{"formula": "HfZrSe4", "sg": "P21/m", "case": "(010) surface, 7.9 Å film", "xc": "DFT (r2SCAN)", "ionization potential (IP) [eV]": 5.47}
{"formula": "WMoS2Te2", "case": "sheet, under +2.4% of biaxial strain in its plane", "xc": "DFT-PBEsol", "ionization potential (IP) [eV]": 5.21}